Calculations on tetragonal La2Pt3AgSi4 (P-4m2) with PET-OMat-S (machine-learned potential) yield an isotropic shear modulus μ (Hill approximation) of 52.92 GPa, a Hill-averaged Young's modulus of 139.6 GPa, an elastic stiffness c11 of 193.1 GPa, an elastic stiffness c12 of 79.38 GPa, an elastic stiffness c13 of 105.0 GPa and an elastic stiffness c33 of 195.4 GPa.
With GAM, we obtain for the (001) facet of orthorhombic Co4Ni (Immm) (18.3 Å thick layer) an average DOS within approximately ±0.2 eV of the Fermi level of 1.180 states/eV per atom, a spin polarisation of the electronic states near the Fermi level of -77.34 % and a highest spin magnetic moment among all atomic sites of 1.909 μ_B.
Calculations on the (001) facet of SrI2-type EuI2 (8.1 Å thick layer) with hybrid DFT (HSE06) yield a highest spin magnetic moment among all atomic sites of 6.986 μ_B.
Calculations on a neutral Al-on-Sb antisite in Al6P2As3Sb (Pm) (72-atom cell) with hybrid DFT (HSE06) yield an avg. 1NN radial relaxation around the defect (+ outward, − inward) of -0.072 Å and a maximum displacement of a host atom from its unrelaxed position of 0.402 Å.
Calculations on a nickel atom occupying a cobalt lattice site in monoclinic RuCo2CuAl4 (C2/m) (site fraction 1/8) with DFT (r2SCAN) yield a ΔE_sub of -0.19 eV.
Calculations on the (110) facet of orthorhombic Ca2Au3Al4Si2 (Cmmm) (12.2 Å thick layer) with vdW-DF-cx yield a computed energy band gap of 0.00 eV.
Calculations on the (010) surface of La6P5S (C2/m) (18.9 Å film) with hybrid DFT (HSE06) yield a computed energy band gap of 0.00 eV.
With DFT (PBEsol), we obtain for the (001) surface of Pd3Se4 (C2/m) (11.1 Å film) an average DOS within approximately ±0.2 eV of the Fermi level of 0.572 states/eV per atom.
With hybrid DFT (HSE06), we obtain for a (110)-oriented film of Y3ScIn4 (thickness ~10 Å, Al replacing the outermost In atoms) an average DOS within approximately ±0.2 eV of the Fermi level of 0.457 states/eV per atom.
Calculations on Ca2Pd6As3 (P-62m) with MGGAC yield an average DOS within approximately ±0.4 eV of the Fermi level of 0.315 states/eV per atom.
Calculations on a neutral vacant gold site in tetragonal Pd5AuIn2 (I4/mmm) (32-atom simulation cell) with DFT (r2SCAN) yield an average DOS within approximately ±0.4 eV of the Fermi level of 0.500 states/eV per atom.
With DFT (PBEsol), we obtain for the (10-11) facet of AlB2-type MgB2 (P6/mmm) (10.6 Å thick layer) a work function of 3.61 eV.
Calculations on the (110) facet of orthorhombic InGaNAs (Pmc2_1) (6.6 Å thick layer) with HISS+SOC yield an ionisation energy of 5.87 eV.
With BEEF-vdW, we obtain for a palladium atom occupying a silver lattice site (next to 5 Ag, 4 Au and 3 In) in monoclinic Au2Ag3In2 (C2/m) (site fraction 1/12) an average DOS within approximately ±0.4 eV of the Fermi level of 0.273 states/eV per atom.
With MACE-MPA-0+D3(BJ) (machine-learned potential), we obtain for a tin atom occupying an aluminum lattice site (3-fold site) in hexagonal YAl3C3 (P6_3/mmc) (site fraction 1/18) a ΔE_sub of 2.48 eV.
With DFT (r2SCAN), we obtain for tetragonal Nb4MoGe3 (I4/mcm) a lattice parameter along the a axis of 10.12 Å, a c-axis length of 5.096 Å, a volumetric mass density of 8.729 g/cm3, a ⟨d_NN⟩ of 2.647 Å and a shortest interatomic distance of 2.548 Å.
With DFT (r2SCAN), we obtain for a neutral vacant magnesium site in rhombohedral Mg2RuGa3 (R-3m) (24-atom simulation cell) an average DOS within approximately ±0.4 eV of the Fermi level of 0.393 states/eV per atom.
Calculations on the (110) surface of cotunnite (PbCl2) (Pnma) (7.2 Å film) with hybrid DFT (HSE06) yield an ionisation energy of 7.18 eV.
Calculations on a gold atom occupying an antimony lattice site in rhombohedral Sb2Se2Te (R-3m) (site fraction 1/26) with DFT (r2SCAN) yield a computed largest gap near E_F of 0.595 eV and a computed gap between the highest occupied and lowest unoccupied levels of 0.000 eV.
With SOGGA, we obtain for a platinum atom occupying a tungsten lattice site in monoclinic WB (C2/c) (site fraction 1/14) an average DOS within approximately ±0.4 eV of the Fermi level of 0.379 states/eV per atom.
With HSE06+D3, we obtain for an ultrathin sheet of monoclinic HfSn3S5Se3 (Pm) (1L) a computed smallest valence-to-conduction band gap at the same k-point of 1.706 eV.
With hybrid DFT (HSE06), we obtain for a neutral vacant iridium site (next to 1 Fe, 7 Ir and 4 Ru) in orthorhombic RuFeIr4 (Pmmm) (36-atom simulation cell) an average DOS within approximately ±0.4 eV of the Fermi level of 0.679 states/eV per atom, a spin polarisation of the electronic states near the Fermi level of -3.63 % and a highest spin magnetic moment among all atomic sites of 3.538 μ_B.
Calculations on the (11-20) facet of hexagonal LaInAl (P-6m2) (7.1 Å thick layer) with PET-OMat-S (machine-learned potential) yield a γ_surf of 0.87 J/m^2.
Calculations on a ruthenium atom occupying a palladium lattice site in delafossite PdCoO2 (site fraction 1/7) with DFT (r2SCAN) yield an average DOS within approximately ±0.4 eV of the Fermi level of 0.246 states/eV per atom, a spin polarisation of the electronic states near the Fermi level of -23.79 % and a total spin moment per cell of 1.996 μ_B.
With GAM, we obtain for Co substituting for Ge in ilmenite-type ZnGeO3 (R-3) (1 in 8) a total spin moment per cell of 5.001 μ_B and a highest spin magnetic moment among all atomic sites of 3.010 μ_B.
With SevenNet-0 (machine-learned potential), we obtain for rhombohedral RhSb3Se8 (R-3m) (remark: doubtful: it includes the strain energy of another functional's geometry) a formation energy of -0.23 eV atom⁻¹.
With HSEsol+SOC, we obtain for the (100) facet of tetragonal Mg8Bi (I4/mmm) (9.7 Å thick layer) a work function of 3.56 eV.
Calculations on neutral interstitial oxygen in rhombohedral MgCd2Zn4Te7 (R3m) (42-atom simulation cell, with respect to the elemental phases) with SOGGA (remark: doubtful: it includes the strain energy of another functional's geometry) yield a formation energy E_f of -0.69 eV.
With MVS, we obtain for P substituting for C (next to 2 Hf and 4 V) in Hf2VC3 (I4/mmm) (1 in 15) an average DOS within approximately ±0.4 eV of the Fermi level of 0.290 states/eV per atom.
Calculations on a neutral vacant selenium site (site 1 of 2) in rhombohedral Mo2S3Se (R3m) (36-atom simulation cell, with respect to the elemental phases) with HSE06+D3(BJ) (remark: doubtful: it includes the strain energy of another functional's geometry) yield a formation energy E_f of 3.35 eV.
Calculations on a neutral vacant tantalum site in tetragonal Ti2TaGe2 (P4/mbm) (30-atom simulation cell, with respect to the elemental phases) with vdW-DF (remark: doubtful: it includes the strain energy of another functional's geometry) yield a formation energy E_f of 2.06 eV.
With DFT (r2SCAN), we obtain for Hf2Ni4ZnIn (P-3m1) an average DOS within approximately ±0.2 eV of the Fermi level of 0.655 states/eV per atom.